| Crystal | Space group | Functional | Remark | Result |
|---|---|---|---|---|
| Li2V3Si3O10 | C2/c | r²SCAN+U | the magnetic order is undecided | maximum atomic magnetic moment μ_max 2.26 μB; magnetic polarization J 0.18 T; energy advantage of parallel spin alignment over the best alternative arrangement -21 meV per magnetic atom |
| VFe3Si2 | P-3m1 | r²SCAN | - | maximum atomic magnetic moment μ_max 1.40 μB; magnetic polarization J 0.00 T; magnitude of the spin polarisation of the Fermi-level density of states 0.00 %; energy advantage of parallel spin alignment over the best alternative arrangement -28 meV per magnetic atom |
| YZr | Pbcm | r²SCAN | - | maximum atomic magnetic moment μ_max 0.12 μB; magnetic polarization J 0.04 T; magnitude of the spin polarisation of the Fermi-level density of states 9 %; energy advantage of parallel spin alignment over the best alternative arrangement 8 meV per magnetic atom |
| RhPd2 | I4/mmm | PBEsol | - | maximum atomic magnetic moment μ_max 0.49 μB; magnetic polarization J 0.25 T; magnitude of the spin polarisation of the Fermi-level density of states 1 % |